DFT results

compound  space group  system  theory  heat of formation [eV/atom]
Bi8Te5S7  Pm  -  GGA-PBE  -0.3
Li5(CN2)N  P3m1  NM calculation  r²SCAN  -0.6
Ra2AgFeS4  P21/m  -  r²SCAN+rVV10  -1.4
Rb2TiF6  P-3m1  -  r²SCAN+rVV10  -3.6
Eu3(BO3)2  C2/m  -  r²SCAN  -3.0
NSe2Cl3  P-1  -  r²SCAN+D4  -0.1
BaAg2S2  I4/mmm  -  HSEsol  -1.0
TaRhPt  Pnma  -  r²SCAN  -0.7
K2TcF6  P-3m1  -  r²SCAN  -2.9
MnCuP  P4_222  -  HSE  -0.4
Ba2VWO6  Fm-3m  -  HSE  -2.8
LuAgCu4S4  P2_1/c  -  HSE  -0.7
AgCuTiCl6  R3  -  HSE  -1.2
BaZrN2  R-3m  NM calculation  r²SCAN  -1.3
ScTeBr  R3m  -  r²SCAN+rVV10  -1.6
Mg3Au  P2_13  -  r²SCAN  -0.1